Computed values

Q: What does DFT (LDA) give for CSi5 (P31m) (remark: doubtful: it includes the strain energy of another functional's geometry)?
A: The E_form is 0.2 eV per atom.